Crystal & System & Theory & Remark & Initial-state chemical shift of the Zn 1s binding energy from its mean in the defect-free film [eV] & ΔEB(Zn 1s, initial state) with respect to the same site in the defect-free cell [eV] \\
\hline
amorphous InGaZnO4 of low density (5.24 g/cm³) & Zn atom (bonded to 3 O; to 4 O without the defect; 3.02 Å from the defect) at an O vacancy (charge 0; the missing O was bonded to 1 In, 1 Ga and 1 Zn; nearest metals Ga at 1.5 Å, In at 1.9 Å, Zn at 3.0 Å, Zn at 3.4 Å and Zn at 3.7 Å) & DFT-r2SCAN & not checked against measurements; a learned potential made the glass; with the core hole its sign may differ & 0.99 & 1.01 \\